compound & symmetry & case & theory & result \\
\hline
ZrOs2 & P63/mmc & (20-23) surface & r2SCAN & surface energy 2.89 J m⁻² \\
Ba2HfTaO6 & P63/mmc & (11-20) surface & r2SCAN & IP 2.41 eV \\